We ran r²SCAN on the amorphous Al₂O₃/Ir₃Ru interface (remark: a learned potential made the glass; this method failed a lab check: effective work function on HfO₂) and found that its effective metal work function is 4.995 eV. When the InP/InAs heterojunction on InAs(001) is calculated with HSE06 + spin-orbit coupling, the conduction band offset Ec(InAs) − Ec(InP) is -0.476 eV, the valence band offset Ev(InP) − Ev(InAs) is -0.233 eV, the theoretical energy gap of InP is 1.008 eV and the theoretical energy gap of InAs is 0.300 eV. When the interface of InP with InAs is measured, the conduction band offset is 0.5 eV (InP's edge is the higher). We ran r²SCAN+rVV10 with HSE06 band edges on cubic Mo₃Ga(110) on an antiferroelectric PbZrO₃(100) substrate (remark: this method failed a lab check: a barrier's change between two metals on one substrate) and found that its electron barrier height is 1.35 eV and its hole barrier height is 2.18 eV. We ran r²SCAN with HSE06 band edges on the amorphous ZrO₂/Lu₃Cd interface (remark: a learned potential made the glass; doubtful) and found that its hole barrier height is 4.288 eV.